DFT results

Compound & System & Theory & Remark & Au self-force constant along the softest principal axis [eV/Å²] & Intermediate principal value of the onsite force-constant tensor Φ$_{ii}$ of the gold atom [eV/Å²] & Au self-force constant along the stiffest principal axis [eV/Å²] \\
\hline
zinc blende InP & gold interstitial, charge +1 & DFT-PBEsol & rough, as an atom is too loosely held to be harmonic & 1.3 & 5.8 & 5.8 \\